Task: estimate the r²SCAN result for PdSb [Pm-3m].
Answer: net magnetic moment μ 0.00 Bohr magnetons per atom

Task: estimate the r²SCAN result for PdMg2 [#62].
Answer: net magnetic moment μ 0.00 Bohr magnetons per atom

Task: estimate the r²SCAN result for V2H [C2/m].
Answer: net magnetic moment μ 0.00 Bohr magnetons per atom

Task: estimate the r²SCAN+rVV10 result for TaTeS [P3m1].
Answer: net magnetic moment μ 0.00 Bohr magnetons per atom

Task: estimate the r²SCAN result for TlAuRa2 [#51].
Answer: net magnetic moment μ 0.00 Bohr magnetons per atom

Q: What does r²SCAN give for Cs2PoSeS [#9]?
A: The net magnetic moment μ is 0.00 Bohr magnetons per atom.

Q: What does r²SCAN give for Sn2LaKO6 [#31]?
A: The net magnetic moment μ is 0.00 Bohr magnetons per atom.

Q: What does HSE give for TaLaON2 perovskite [#74]?
A: The net magnetic moment μ is 0.00 Bohr magnetons per atom.